First-principles data

Crystal & Case & Theory & Remark & a$_{iso}$(⁶⁷Zn) [MHz] & Zn-67 anisotropic HFCC A$_{dip}$ (A∥ = A$_{iso}$ + 2A_dip) [MHz] \\
\hline
wurtzite ZnO & Ag–Li defect pair (Ag$_{\mathrm{Zn}}$–Li$_{\mathrm{Zn}}$), charge 0, spin 1, about Cs symmetry, nucleus: Zn with 4 O at 1.95 to 2.01 Å, 3.26 Å from the atom with the most spin & PBEsol on HSE06 geometries & the isotropic part lacks core polarization & -3.84 & 0.75 \\